compound & space group & theory & result \\
\hline
HgMgS₂ & No. 122 & r2SCAN & n_o 2.340; n_c 2.359 \\
In₃BiS₄ & No. 9 & r2SCAN and r2SCAN+rVV10 & index of refraction (polarization at polar angle 58° from z, azimuth 0° from x) 3.052; index of refraction (polarization at polar angle 32° from z, azimuth 180° from x) 3.100; refractive index for light polarized along the b axis 3.116 \\